Calculated properties

Cs3RbClI3 in R-3m; MACE-MPA-0 (machine-learned potential); isotropic shear modulus μ (Hill approximation): 6.10 GPa; E<sub>Hill</sub>: 15.49 GPa; second-order elastic constant C<sub>11</sub>: 19.14 GPa; second-order elastic constant C<sub>12</sub>: 6.69 GPa; second-order elastic constant C<sub>13</sub>: 8.36 GPa; second-order elastic constant C<sub>33</sub>: 16.09 GPa
GeSi7 in Amm2, on the lattice of SnSi7; r2SCAN (remark: without LO-TO splitting); ω<sub>max</sub>(Γ): 477 1/cm